Within PBE, ordered Mg0.5Zn0.5SiO3 [P2/m] (SL with (m, n) = (2, 2)) is found to have a mean Mg–neighbor distance (6 nearest neighbors) of 2.257 Å and a mean Zn–neighbor distance (6 nearest neighbors) of 2.269 Å.
Within PBE+D3(BJ), ordered Mg0.5Cd0.5Cl2 [C2/m] is found to have a mean Mg–neighbor distance (6 nearest neighbors) of 2.523 Å.